crystal, space group, case, theory, result
tetragonal Pb2HfTiO6, #99, -, PBEsol+U, harmonic mean of the directional hole effective masses 0.524 mₑ; shear modulus (VRH average) 46.67 GPa; isotropic Young's modulus in the Voigt–Reuss–Hill (VRH) scheme 124.5 GPa; elastic stiffness constant C11 261.4 GPa; elastic stiffness constant C12 88.05 GPa
orthorhombic TaZr2NbSi4, #47, -, PBEsol, E_form -0.47 eV atom⁻¹
orthorhombic La2Ti2O7 (lanthanum dititanate), #36, "under biaxial strain of -2.25% in the (001) plane, other dimensions fixed", PET-OMat-S (machine-learned potential), E_strain 14.63 meV per atom; mean in-plane stress (negative in compression) -8.507 GPa
zinc-blende gallium antimonide, #216, uniaxially strained by -0.75% along [110], LDA, mean atomic volume 27.7 Å3/atom